DFT results

Formula  Symmetry  Case  Method  Remark  E$_{form}$ [eV]
MgNi3B  Pm-3m  neutral Ni-on-Mg antisite, 35-atom cell, from the pure elements  PBEsol  -  1.73
HfSnSe$_2$Te$_2$  P$\bar{3}$m1, No. 164  neutral tin-on-selenium antisite, 24-atom cell, μ$_i$ = μ$_i$(pure element)  SevenNet-0 (machine-learned potential)  doubtful: it includes the strain energy of another functional's geometry  0.87
Y8CTe4Se3  R-3m  neutral Y vacancy (13-fold site), 32-atom cell, from the pure elements  r²SCAN  -  1.67
In$_2$Al$_2$PAs$_3$  Amm2, No. 38  neutral arsenic-site vacancy (site 1 of 2), 32-atom cell, μ$_i$ = μ$_i$(pure element)  HSE06  doubtful: it includes the strain energy of another functional's geometry  3.58
Mg$_3$RhCu$_2$  P$\bar{3}$m1, No. 164  neutral magnesium-on-copper antisite, 36-atom cell, μ$_i$ = μ$_i$(pure element)  SOGGA  doubtful: it includes the strain energy of another functional's geometry  0.24
Ta$_3$NbMoS$_{10}$  R3m, No. 160  neutral sulfur-site vacancy (site 6 of 10), 45-atom cell, μ$_i$ = μ$_i$(pure element)  r2SCAN+D3(BJ)  -  2.97
Ta$_2$Nb$_2$MoSe$_{10}$  R3m, No. 160  neutral tantalum-site vacancy (site 2 of 2), 45-atom cell, μ$_i$ = μ$_i$(pure element)  vdW-DF  doubtful: it includes the strain energy of another functional's geometry  3.45
Al$_3$PSb$_2$  P3m1, No. 156  neutral aluminum-site vacancy (site 3 of 6), 36-atom cell, μ$_i$ = μ$_i$(pure element)  SevenNet-0 (machine-learned potential)  -  1.49
ZrPdIn$_2$  P4/mmm, No. 123  neutral indium-on-palladium antisite, 32-atom cell, μ$_i$ = μ$_i$(pure element)  r²SCAN  -  2.14
IrCoNi$_4$Al$_6$  I4mm, No. 107  neutral nickel-on-aluminum antisite (next to 6 Al, 2 Co, 2 Ir and 4 Ni), 24-atom cell, μ$_i$ = μ$_i$(pure element)  vdW-DF-cx  doubtful: it includes the strain energy of another functional's geometry  1.32
ZrCuAl$_2$  P4/mmm, No. 123  neutral copper-site vacancy, 32-atom cell, μ$_i$ = μ$_i$(pure element)  r²SCAN  -  1.71
Zn$_5$SSe$_3$Te  Cm, No. 8  neutral tellurium interstitial, 30-atom cell, μ$_i$ = μ$_i$(pure element)  r²SCAN  -  2.94